Task: estimate the DFT (LDA) result for a neutral cesium vacancy defect in Cs4O5At [I4] (pure-element reservoirs, 30-atom supercell) (remark: doubtful: it includes the strain energy of another functional's geometry).
Answer: E_f 3.42 eV

Task: estimate the hybrid DFT (HSE06) result for a neutral niobium vacancy defect in Nb3Mo3CoAl [R3] (pure-element reservoirs, 32-atom supercell) (remark: doubtful: it includes the strain energy of another functional's geometry).
Answer: E_f 3.54 eV

Q: What does DFT (r2SCAN) give for a neutral native oxygen interstitial in KTe3O6F [R-3] (pure-element reservoirs, 44-atom supercell)?
A: The E_f is 0.29 eV.

Q: What does MACE-MPA-0 (machine-learned potential) give for a neutral sulfur vacancy defect (site 1 of 7) in NbW3S7Te [P3m1] (pure-element reservoirs, 36-atom supercell) (remark: doubtful: it includes the strain energy of another functional's geometry)?
A: The E_f is 2.96 eV.

Q: What does MACE-MPA-0 (machine-learned potential) give for a neutral Sn vacancy (next to 2 C) in Sn2Ge5C [Pm] (32-atom cell, from the pure elements)?
A: The E_f is 1.56 eV.

Q: What does optB88-vdW give for a neutral selenium-on-tellurium antisite defect (site 1 of 2) in InGa3TeSe3 [P1] (pure-element reservoirs, 32-atom supercell) (remark: doubtful: it includes the strain energy of another functional's geometry)?
A: The E_f is -0.65 eV.

Q: What does DFT (r2SCAN) give for a neutral Ag vacancy (site 3 of 3) in Ag3Al5 [P4mm] (32-atom cell, Al-rich)?
A: The E_f is 0.60 eV.

Task: estimate the DFT (PBEsol) result for a neutral cobalt-on-ruthenium antisite defect in MgRuCoSi [F-43m] (pure-element reservoirs, 32-atom supercell).
Answer: E_f -0.07 eV